formula, space group, functional, remark, result
Cr5Ru3, P4/mmm, MACE-MPA-0 (machine-learned potential), doubtful: the cell is unstable against strain in DFT, shear modulus (Hill average) 93.02 GPa; Young's modulus (Hill average) 244.0 GPa; elastic constant C11 301.3 GPa; elastic constant C12 139.2 GPa; elastic constant C13 190.3 GPa; elastic constant C33 316.2 GPa
Ti3Pt3GeSi2, Imm2, PET-OMat-S (machine-learned potential), -, shear modulus (Hill average) 66.11 GPa; Young's modulus (Hill average) 174.2 GPa; Poisson's ratio (Hill average) 0.317; longitudinal speed of sound in a polycrystal 5.202 km/s; transverse speed of sound in a polycrystal 2.692 km/s; elastic Debye temperature 346.6 K